[PBEsol on r²SCAN geometries] titanium in place of an tantalum atom in amorphous Ta75Si25, average over sites (remark: not checked against measurements; a learned potential made the glass; sites were chosen for an easy hop of the host's atom): binding energy to a neighbouring Ta vacancy (positive if they attract) = 0.03 eV, barrier to hop into a neighbouring Ta vacancy = 0.30 eV, activation energy of the vacancy hop relative to Ta's own (barrier difference less binding) = -0.16 eV